{"compound": "ScHfCoZn", "space_group": "P4mm", "method": "r²SCAN", "formation enthalpy [eV atom⁻¹]": -0.3}
{"compound": "UFe₂Zn₂₀", "space_group": "Fd3̄m", "method": "r²SCAN", "formation enthalpy [eV atom⁻¹]": -0.1}
{"compound": "Nb₄V₃Mo₄", "space_group": "C2/m", "method": "r²SCAN", "formation enthalpy [eV atom⁻¹]": 0.0}
{"compound": "Ba₃Zn₂Ga₉", "space_group": "Immm", "method": "r²SCAN", "formation enthalpy [eV atom⁻¹]": -0.4}
{"compound": "BaSF₆", "space_group": "C2", "method": "r²SCAN", "formation enthalpy [eV atom⁻¹]": -2.6}
{"compound": "Y₅Mn₂Te₂", "space_group": "Cmcm", "method": "r2SCAN+rVV10", "formation enthalpy [eV atom⁻¹]": -0.7}
{"compound": "C₁₀H₈ClN₃O₂", "space_group": "P1̄", "method": "r2SCAN+rVV10", "formation enthalpy [eV atom⁻¹]": -0.1}
{"compound": "ZrW₂O₈", "space_group": "C2/m", "method": "r2SCAN+rVV10", "formation enthalpy [eV atom⁻¹]": -2.7}
{"compound": "CsMnTc₂O₈", "space_group": "C2/m", "method": "r²SCAN", "formation enthalpy [eV atom⁻¹]": -1.7}
{"compound": "Sc₂VCo₅B₂", "space_group": "P4/mbm", "method": "r²SCAN", "formation enthalpy [eV atom⁻¹]": -0.4}
{"compound": "K6Cu2O5", "space_group": "C2/m", "method": "r2SCAN+U", "formation enthalpy [eV atom⁻¹]": -1.2}
{"compound": "C10H18N2O7Zn", "space_group": "P-1", "method": "r2SCAN+rVV10", "formation enthalpy [eV atom⁻¹]": -0.6}
{"compound": "RhAu7", "space_group": "Fm-3m", "method": "r²SCAN", "formation enthalpy [eV atom⁻¹]": 0.1}
{"compound": "GdCoC₂", "space_group": "Amm2", "method": "r²SCAN", "formation enthalpy [eV atom⁻¹]": -0.3}
{"compound": "Ti₈CoAu₃", "space_group": "P4/mmm", "method": "r²SCAN", "formation enthalpy [eV atom⁻¹]": -0.3}
{"compound": "Tl₂SrNpS₄", "space_group": "P2/m", "method": "r2SCAN+rVV10", "formation enthalpy [eV atom⁻¹]": -1.5}
{"compound": "K2CoCl4F2", "space_group": "C2/m", "method": "r2SCAN+U", "formation enthalpy [eV atom⁻¹]": -1.7}
{"compound": "Li₃SrNbN₃", "space_group": "R3̄", "method": "r²SCAN", "formation enthalpy [eV atom⁻¹]": -0.9}
{"compound": "La₃Ni₈Ga", "space_group": "R3m", "method": "r²SCAN", "formation enthalpy [eV atom⁻¹]": -0.3}
{"compound": "KVPO₄·H₂O", "space_group": "Pmn2₁", "method": "r2SCAN+U", "formation enthalpy [eV atom⁻¹]": -2.1}
{"compound": "TlPbAsF₆", "space_group": "P3", "method": "r2SCAN+rVV10", "formation enthalpy [eV atom⁻¹]": -2.3}
{"compound": "Rb₃EuV₂O₈", "space_group": "P3̄m1", "method": "r²SCAN", "formation enthalpy [eV atom⁻¹]": -2.7}
{"compound": "RbGdCdSe₃", "space_group": "Cmcm", "method": "r2SCAN+rVV10", "formation enthalpy [eV atom⁻¹]": -1.6}
{"compound": "Pd₂CuAl₃", "space_group": "P4/mmm", "method": "r²SCAN", "formation enthalpy [eV atom⁻¹]": -0.7}